Compound	Symmetry	Functional	Result
Pb2Zn3STe4	R3m	HISS	theoretical lowest direct band-gap energy E_dir 1.276 eV; orientationally averaged effective hole mass (harmonic average) 0.332 m0
Ca2BaTe3	P-3m1	DD-r2SCANH	theoretical lowest direct band-gap energy E_dir 3.413 eV